Task: estimate the optB88-vdW result for Zn in No. 12 (remark: doubtful: it includes the strain energy of another functional's geometry).
Answer: energy relative to the hcp structure 14.30 meV/atom

Task: estimate the GFN1-xTB (tight binding) result for Ru in Fm-3m.
Answer: energy relative to the hcp structure 22.75 meV/atom